First-principles data

At the PBEsol level, antisite mixing between the sublattices of titanium monosilicide [Pnma] (long-range order parameter 0.50, where 1 is ordered and 0 random) (remark: the lattice partly rebuilt itself on relaxing; a cell changed shape, which a film might not allow) shows a typical nearest-neighbor distance d(Si–Si) of 2.44 Å, a typical shortest Si–Ti distance for each Si atom of 2.52 Å and a typical nearest-neighbor distance d(Ti–Ti) of 2.79 Å.
According to rev-vdW-DF2, the dissociation of adsorbed CH2C(C)CH into adsorbed CHC(C)CH and H on Mo(111) (remark: this method missed its lab check) has an energy barrier for the surface reaction from the adsorbed initial state of 0.77 eV.